First-principles data

Q: What does r²SCAN+rVV10 give for amorphous B0.46Si0.31Zr0.23O1.77 (remark: a learned potential made the glass)?
A: The harmonic c_V at 100 K is 0.249 J/g·K, the harmonic c_V at 150 K is 0.377 J/g·K, the harmonic c_V at 200 K is 0.484 J/g·K, the harmonic c_V at 250 K is 0.575 J/g·K, the harmonic c_V at 300 K is 0.651 J/g·K and the harmonic c_V at 400 K is 0.768 J/g·K.

Q: What does a learned potential give for amorphous Si0.66Ta0.34O2.17?
A: The mass per unit volume is 3.837 g cm⁻³, the number density is 63.795 atoms/nm³ and the coordination number averaged over all cations is 4.405.